Calculated properties

A15 wolfram, +0.75% (001) biaxial strain by HSE06 hybrid DFT (remark: without LO-TO splitting) → highest-frequency Γ mode without LO–TO splitting 249 cm-1
monoclinic TiMoS3Se (space group Cm, #8) by HSE06 hybrid DFT → density of states within about 0.2 eV of the Fermi energy 0.427 states/eV per atom
rhombohedral Be2Hg2Zn3Te7 (space group R3m, #160) by DFT (PBEsol) → electron band mass 0.07 m0
orthorhombic NbRu7 (space group Cmm2, #35) by PET-OMat-S (machine-learned potential) → volume per atom 14.3 A^3/atom